At the r²SCAN+rVV10//rev-vdW-DF2 level, solid Mn(C2H12B2N)2 (C2H12B2N has SMILES [BH3-][N+]([BH3-])(C)C) (molecular crystal, space group I-42d, 4 formula units per primitive cell) (remark: the same calculation in rev-vdW-DF2 missed its lab check on differences between like compounds) shows a static sublimation energy (no vibrations) of 97.6 kJ/mol and a sublimation enthalpy at 298 K of 93.5 kJ/mol. According to r²SCAN-D4//rev-vdW-DF2, the sublimation Zn4(C5H9O)4(Et)4(s) → Zn4(C5H9O)4(Et)4(g) (C5H9O has SMILES [O-]CC1CCC1) (2 formula units per primitive cell of the I41/a molecular crystal) (remark: the same calculation in rev-vdW-DF2 missed its lab check on differences between like compounds) has a static sublimation energy (no vibrations) of 175.0 kJ/mol, a sublimation enthalpy at 298 K of 171.5 kJ/mol and a D4 dispersion part of the static sublimation energy of 124.7 kJ/mol. According to rev-vdW-DF2, solid Co(tmeda)(C3H9SSi)2 (C3H9SSi has SMILES C[Si](C)(C)[S-]) (6 formula units per primitive cell of the C2/c molecular crystal) (remark: this method missed its lab check on differences between like compounds; this functional's sublimation energies depend on the pseudopotentials) has a static sublimation energy (no vibrations) of 140.6 kJ/mol, a sublimation enthalpy at 298 K (estimated as the static energy minus 2RT) of 135.7 kJ/mol, an energy to separate the crystal into unrelaxed molecules of 148.7 kJ/mol and an energy change of a free molecule on relaxing from its shape in the crystal of -8.1 kJ/mol. At the r²SCAN+rVV10//rev-vdW-DF2 level, the sublimation 1/2 Ga2(C11H23NO3)2(Me)2(s) → GaC12H26NO3(g) (C11H23NO3 has SMILES COCCN(CC(C)(C)[O-])CC(C)(C)[O-]) (molecular crystal (hypothetical), prototype: Al analogue, space group: P-1, f.u. per primitive cell: 1) (remark: the same calculation in rev-vdW-DF2 missed its lab check on differences between like compounds) shows a static sublimation energy (no vibrations) of 177.3 kJ/mol and a sublimation enthalpy at 298 K of 171.6 kJ/mol. At the rev-vdW-DF2 level, solid Ni(C14H14) (C14H14 has SMILES C(=CCc1cc[cH-]c1)Cc1cc[cH-]c1) (8 formula units per primitive cell of the P21/c molecular crystal) (remark: this method missed its lab check on differences between like compounds; this functional's sublimation energies depend on the pseudopotentials) shows a static sublimation energy (no vibrations) of 102.2 kJ/mol, a sublimation enthalpy at 298 K (estimated as the static energy minus 2RT) of 97.3 kJ/mol, an energy to separate the crystal into unrelaxed molecules of 103.2 kJ/mol and an energy change of a free molecule on relaxing from its shape in the crystal of -1.0 kJ/mol. At the rev-vdW-DF2 level, solid Fe(C13H21)(P5) (C13H21 has SMILES CC(C)(C)c1cc[c-](C(C)(C)C)c1) (molecular crystal, space group Pca21, 4 formula units per primitive cell, an ordered model of a disordered crystal) (remark: this method missed its lab check on differences between like compounds; this functional's sublimation energies depend on the pseudopotentials) shows a static sublimation energy (no vibrations) of 126.6 kJ/mol, a sublimation enthalpy at 298 K (estimated as the static energy minus 2RT) of 121.6 kJ/mol, an energy to separate the crystal into unrelaxed molecules of 128.1 kJ/mol and an energy change of a free molecule on relaxing from its shape in the crystal of -1.5 kJ/mol. According to PBE0-D4//rev-vdW-DF2, solid C9H20BN (SMILES [BH3-][N+]12CCCCC1CCCC2) (molecular solid, space group: Pnma, formula units per primitive cell: 4) (remark: the same calculation in rev-vdW-DF2 missed its lab check on differences between like compounds) has a static sublimation energy (no vibrations) of 84.4 kJ/mol, a sublimation enthalpy at 298 K of 79.3 kJ/mol and a D4 dispersion part of the static sublimation energy of 75.8 kJ/mol. At the rev-vdW-DF2 level, solid Cr(C11H11)2 (C11H11 has SMILES Cc1ccc(C)[c-]2cccc12) (molecular crystal, sp. gr. Cc, 4 formula units per primitive cell (half the conventional C-centred cell)) (remark: this method missed its lab check on differences between like compounds; this functional's sublimation energies depend on the pseudopotentials) shows a static sublimation energy (no vibrations) of 126.7 kJ/mol, a sublimation enthalpy at 298 K (estimated as the static energy minus 2RT) of 121.7 kJ/mol, an energy to separate the crystal into unrelaxed molecules of 129.1 kJ/mol and an energy change of a free molecule on relaxing from its shape in the crystal of -2.4 kJ/mol. According to r²SCAN-D4//rev-vdW-DF2, solid C7H20BNOSi (SMILES [BH3-][N+]1([Si](C)(C)C)CCOCC1) (4 formula units per primitive cell of the P21/c molecular crystal) (remark: the same calculation in rev-vdW-DF2 missed its lab check on differences between like compounds) has a static sublimation energy (no vibrations) of 96.5 kJ/mol, a sublimation enthalpy at 298 K of 91.1 kJ/mol and a D4 dispersion part of the static sublimation energy of 48.2 kJ/mol. At the r²SCAN-D4//rev-vdW-DF2 level, solid Co(C9H18N)4 (C9H18N has SMILES CC(C)(C)C(=[N-])C(C)(C)C) (2 formula units per primitive cell of the P-1 molecular crystal) (remark: the same calculation in rev-vdW-DF2 missed its lab check on differences between like compounds; the functionals differ unusually, so an electronic state is unsure) shows a static sublimation energy (no vibrations) of 136.2 kJ/mol, a sublimation enthalpy at 298 K (estimated as the static energy minus 2RT) of 131.2 kJ/mol and a D4 dispersion part of the static sublimation energy of 110.2 kJ/mol. According to rev-vdW-DF2, solid Ru(C5Me5)(CO)2Cl (molecular crystal, P-1, Z = 2 (primitive cell), ordered model of the disordered structure) (remark: this method missed its lab check on differences between like compounds; this functional's sublimation energies depend on the pseudopotentials) has a static sublimation energy (no vibrations) of 117.0 kJ/mol, a sublimation enthalpy at 298 K of 111.9 kJ/mol, an energy to separate the crystal into unrelaxed molecules of 120.5 kJ/mol and an energy change of a free molecule on relaxing from its shape in the crystal of -3.5 kJ/mol. According to r²SCAN-D4//rev-vdW-DF2, solid Fe(C8H7)(C5H5) (C8H7 has SMILES CC#Cc1ccc[cH-]1) (4 formula units per primitive cell of the P-1 molecular crystal) (remark: the same calculation in rev-vdW-DF2 missed its lab check on differences between like compounds) has a static sublimation energy (no vibrations) of 92.7 kJ/mol, a sublimation enthalpy at 298 K of 86.7 kJ/mol and a D4 dispersion part of the static sublimation energy of 56.1 kJ/mol. According to r²SCAN+rVV10//rev-vdW-DF2, the sublimation Pb2(hmds)2(OiPr)2(s) → Pb2(hmds)2(OiPr)2(g) (P-1 phase, molecular solid, 1 formula unit in each primitive cell) (remark: the same calculation in rev-vdW-DF2 missed its lab check on differences between like compounds) has a static sublimation energy (no vibrations) of 150.3 kJ/mol and a sublimation enthalpy at 298 K of 148.0 kJ/mol. At the PBE0-D4//rev-vdW-DF2 level, solid Ti(C18H15As)2Cl4 (C18H15As has SMILES c1ccc([As](c2ccccc2)c2ccccc2)cc1) (molecular crystal in P-1, 1 formula unit in the primitive cell, disorder replaced by one ordered configuration) (remark: the same calculation in rev-vdW-DF2 missed its lab check on differences between like compounds) shows a static sublimation energy (no vibrations) of 239.8 kJ/mol, a sublimation enthalpy at 298 K of 236.0 kJ/mol and a D4 dispersion part of the static sublimation energy of 252.8 kJ/mol. At the rev-vdW-DF2 level, solid Ti(C9H27Si4)(NMe2)3 (C9H27Si4 has SMILES C[Si](C)(C)[Si-]([Si](C)(C)C)[Si](C)(C)C) (molecular crystal, SG R3c, 2 f.u./primitive cell, hypothetical packing modeled on the Hf analog) (remark: this method missed its lab check on differences between like compounds; this functional's sublimation energies depend on the pseudopotentials) shows a static sublimation energy (no vibrations) of 137.9 kJ/mol, a sublimation enthalpy at 298 K of 134.5 kJ/mol, an energy to separate the crystal into unrelaxed molecules of 142.9 kJ/mol and an energy change of a free molecule on relaxing from its shape in the crystal of -4.9 kJ/mol. According to r²SCAN+rVV10//rev-vdW-DF2, solid Re(C13H19)(CO)2 (C13H19 has SMILES C=CCCc1c(C)c(C)c(C)[c-]1C) (4 formula units per primitive cell of the P21/c molecular crystal) (remark: the same calculation in rev-vdW-DF2 missed its lab check on differences between like compounds) has a static sublimation energy (no vibrations) of 126.7 kJ/mol and a sublimation enthalpy at 298 K (estimated as the static energy minus 2RT) of 121.7 kJ/mol.